According to PBEsol, Fe4Ir [I4/m, no. 87] (+3% axial strain in the [110] direction) has a net magnetization of 2.05 μ_B/atom.
According to optB88-vdW, Nb2WB6 [R-3m, no. 166] has a mean atomic volume of 9.2 Å^3/atom.
According to r2SCAN+SOC, GeSi3C6 [Cm] has a density of electronic states g(E) within roughly 0.2 eV on either side of the Fermi level of 0.140 states/eV per atom.
At the r2SCAN level, alpha-Si3N4 [P31c, no. 159] shows a lattice parameter along the a axis of 7.752 Å, a lattice constant c of 5.619 Å, a density ρ of 3.186 g cm⁻³, an average nearest-neighbor distance of 1.727 Å, a minimum distance from N to its nearest neighbors of 1.720 Å and a longest N bond length in the first coordination shell of 1.749 Å. Experiment gives it a = 7.748, c = 5.618 Å (hexagonal, 298 K, hexagonal form with the longer c axis) and a density of 3.18 g/cm³ (α, x-ray diffraction).
According to v2-sregTM, CaIrSn [P4/nmm, no. 129] has a density of electronic states g(E) within roughly 0.2 eV on either side of the Fermi level of 0.482 states/eV per atom.
According to PBEsol, Al4P3Sb [Pmm2, no. 25] has a highest Γ-point phonon frequency of the simulation cell of 428.2 cm-1.
According to r2SCAN, Ni4AuCuSn2 [Amm2, no. 38] has a formation energy from the elements of -0.04 eV atom⁻¹.
At the B3PW91 level, In5AlAs2Sb4 [P3m1, no. 156] (+2% (0001) biaxial strain) shows a calculated energy band gap of 0.42 eV.